Computed values

Q: What does r2SCAN meta-GGA give for the (112) H4NO3W surface in P-4m2?
A: The surface energy is 0.6 J m-2.

Q: What does ensemble Monte Carlo (on r2SCAN's valleys corrected by HSE06) give for AlCd2InSb2Te2 in C2 (bands: hse06, direction: fastest, kelvin: 300, field: 100, length: 50)?
A: The peak drift velocity v_p of electrons is 1.45 10⁷ cm/s, the electric field to reach 90% of the maximum electron drift velocity is 5.4 kV/cm, the threshold field E_th for peak electron velocity is 7.6 kV/cm, the electron drift velocity reduction from E_peak to 2E_peak is 21 %, the electron v_d (100 kV/cm) is 0.50 10⁷ cm/s and the electron ⟨E⟩ at 100 kV/cm is 0.769 eV.

Task: estimate the r2SCAN meta-GGA result for the (10-13) B2C4W5 surface in P63/mmc.
Answer: workfunction 4.8 eV

Experimentally, GeTe (amorphous) has an optical gap of 0.7 eV (298 K, Tauc extrapolation, optical absorption).
Q: What does HSE06 hybrid DFT give for germanium telluride in P213?
A: The calculated band gap is 0.5 eV.

Q: What does r2SCAN+rVV10 give for LuScTe2 in P-3m1?
A: The net spin moment is 0.0 μB/atom.

Q: What does r2SCAN+rVV10 give for Ag3CuMg4Sb4 in I-4c2?
A: The mean atomic volume is 21 Å3/atom.

Q: What does HSE06+D3 give for sulfuryl chloride in Fdd2?
A: The formation energy per atom is -0.8 eV atom⁻¹.

Task: estimate the r2SCAN, at 300 K with vibrations result for double perovskite AgCs2F6In in Fm-3m.
Answer: mean atomic volume at T = 300 K (r²SCAN, lattice vibrations included) 18.95 Å3/atom

Q: What does r2SCAN meta-GGA give for CsO6SbTi2 in P-1?
A: The net spin moment is 0.0 μB/atom.

Task: estimate the r2SCAN meta-GGA result for CaMgN in C2/m.
Answer: bulk modulus K 39 GPa

Task: estimate the DFT (PBEsol) result for Al9C16Zr10 in P63/mmc.
Answer: net spin moment 0.0 μB/atom

Q: What does r2SCAN+U give for the (10-1) Mo3O8TaZn surface in P21?
A: The surface energy is 1.2 J m-2.

Task: estimate the r2SCAN meta-GGA result for IrPtSc2 in P4/mmm.
Answer: net spin moment 0.0 μB/atom

Task: estimate the r2SCAN meta-GGA result for O8Pt2SnZn2 in Pnnm (temperature: 300).
Answer: largest principal value of the r2SCAN BTE lattice thermal conductivity tensor at 300 K 39.08 W/m·K, r2SCAN-BTE orientationally averaged lattice thermal conductivity at 300 K in the isotopically pure limit 19.51 W/m·K, Γ_4ph/Γ_total of heat-carrying phonons at 300 K (r2SCAN, BTE) 8.2 %, phonon mean free path at 50% cumulative lattice thermal conductivity at 300 K (BTE, r2SCAN) 106.0 nm, κ_lat along the a axis at 300 K from the phonon Boltzmann equation in r2SCAN 11.76 W/m·K and lattice thermal cond. κ_latt ∥ b (T = 300 K, r2SCAN, Boltzmann eq.) 6.14 W/m·K

Q: What does r2SCAN+D4 give for Bi6PoTe2 in P-3m1?
A: The formation energy per atom is -0.1 eV atom⁻¹.

Q: What does r2SCAN meta-GGA give for ordered In0.5Al0.5Sb in I-42d (carriers: electrons, per-atom: 0.1) (remark: the doped crystal may be unstable)?
A: The SC transition temperature (r2SCAN, electron-doped, 0.1 e⁻/atom) is 3.9 K, the superconducting critical temperature T_c at an electron doping of 0.1 per atom (anisotropic theory, r2SCAN) is 4.2 K, the λ (r2SCAN, electron doping of 0.1 e/atom) is 0.79 and the logarithmic average phonon frequency ω_log at a doping of 0.1 electrons per atom in r2SCAN is 8.0 meV.

Task: estimate the r2SCAN meta-GGA result for the (100) surface of RbSnBi in I-42d.
Answer: surface energy 0.2 J m-2

Task: estimate the r2SCAN+rVV10 result for Cu2HgSe4Sn in P-4m2.
Answer: formation energy per atom -0.2 eV atom⁻¹

Q: What does r2SCAN+rVV10 give for CdIn2Cl6 in R3?
A: The mean atomic volume is 28 Å3/atom.

Task: estimate the r2SCAN meta-GGA result for LuBi3O6 in P2/c.
Answer: bulk modulus K 65 GPa

Task: estimate the r2SCANh result for ordered Mg2.75Hg0.25As2 in C2.
Answer: mean atomic volume 24 Å3/atom

Task: estimate the Boltzmann equation in PET-MAD, on a structure that the potential relaxed and DFT didn't result for Ba2Bi2F34Mg11Tl2 in P-1 (temperature: 300).
Answer: average phonon thermal conductivity at 300 K from Boltzmann transport with an ML potential 1.10 W/m·K, lattice thermal conductivity (LTC) along the highest-LTC direction, MLFF-based BTE, 300 K 1.19 W/m·K, MLIP-BTE phonon thermal conductivity at 300 K, minimised over all directions 0.98 W/m·K, κ_L anisotropy (max/min) at 300 K from the phonon BTE with an ML potential 1.21, κ_L,avg (300 K, isotopically pure, BTE, MLIP) 1.10 W/m·K and avg. phonon linewidth/frequency (300 K, BTE, ML potential) 4.29 %

Task: estimate the r2SCAN meta-GGA result for BiCaNbO6Ti in R3.
Answer: theoretical density 6.66 g/cm^3, formation energy ΔE_cp relative to the most competing phases 272 meV per atom, atomisation energy per atom 5.86 eV atom⁻¹ and DOS at the Fermi level 0.26 per eV per atom

Q: What does Boltzmann equation in PET-MAD, on a structure that the potential relaxed and DFT didn't give for BeGa2GeP4 in I-4 (temperature: 300)?
A: The average phonon thermal conductivity at 300 K from Boltzmann transport with an ML potential is 40.56 W/m·K, the lattice thermal conductivity (LTC) along the highest-LTC direction, MLFF-based BTE, 300 K is 42.79 W/m·K, the MLIP-BTE phonon thermal conductivity at 300 K, minimised over all directions is 36.10 W/m·K, the κ_L anisotropy (max/min) at 300 K from the phonon BTE with an ML potential is 1.19, the κ_L,avg (300 K, isotopically pure, BTE, MLIP) is 43.35 W/m·K and the avg. phonon linewidth/frequency (300 K, BTE, ML potential) is 0.35 %.